First-principles data

- In7N2P4As (R3m), -2.25% uniaxial strain along [11-20], other dimensions held: DFT-r2SCAN computed band gap Eg 0.00 eV
- H3SBr (R3m), +3% uniaxial strain along [1-100], other dimensions held: DD-r²SCANH computed band gap Eg 6.82 eV
- MgK2H3F (Immm), at 3 GPa: DFT-r2SCAN computed band gap Eg 4.28 eV
- AlB2N3 (P3m1), at 2.5 GPa: DFT-HSE06 computed band gap Eg 4.40 eV
- GaAs (P42/mnm), +2.4% biaxial strain in the (001) plane: DFT (LDA) computed band gap Eg 0.17 eV; vs experiment: unstrained GaAs (F-43m): band gap = 1.42 eV (300 K)
- WRuCu2 (Ama2): DFT-HSE06 computed band gap Eg 0.00 eV
- SrH4O2BrCl (Cm): DFT-HSE06 computed band gap Eg 6.13 eV
- Ga2In2PAs3 (P3m1), +2.4% uniaxial strain along [0001]: DFT-HSE06 computed band gap Eg 0.39 eV